With PBEsol, we obtain for a neutral Ag-site vacancy (V_Ag) (11-fold site) in Ni4Ag3In3 in P-3m1 (30-atom cell) a mean density of states in a window of roughly ±0.4 eV centred on EF of 0.605 states/eV per atom.

With optB86b-vdW, we obtain for Hf3AuN in Pm-3m a mean density of states in a window of roughly ±0.4 eV centred on EF of 0.561 states/eV per atom.

With MS1, we obtain for MAX-phase Nb2GaC a mean density of states in a window of roughly ±0.4 eV centred on EF of 0.392 states/eV per atom.

With LDA, we obtain for Ta2RuFe3 in P63/mmc a mean density of states in a window of roughly ±0.4 eV centred on EF of 1.443 states/eV per atom, a spin polarisation near the Fermi level of -3.58 % and a highest spin moment of any atom of 0.481 μ_B.

Calculations on MoCoPt14 in P4/mmm with r2SCAN+rVV10 yield a mean density of states in a window of roughly ±0.4 eV centred on EF of 1.044 states/eV per atom, a spin polarisation near the Fermi level of -2.41 % and a highest spin moment of any atom of 2.346 μ_B.

Calculations on Sc4BiAs2 in P21/m with HSE06 yield a mean density of states in a window of roughly ±0.4 eV centred on EF of 0.435 states/eV per atom.

Calculations on MnCoPtNi6 in Cm with PBEsol yield a mean density of states in a window of roughly ±0.4 eV centred on EF of 1.389 states/eV per atom, a spin polarisation near the Fermi level of -34.11 %, a highest spin moment of any atom of 3.093 μ_B and a ΔE_mix vs. C2/m Co2PtNi6 and C2/m Mn2PtNi6 of 4.611 meV per atom.

With r2SCAN, we obtain for an ultrathin sheet of In3Se4 a mean density of states in a window of roughly ±0.4 eV centred on EF of 0.174 states/eV per atom.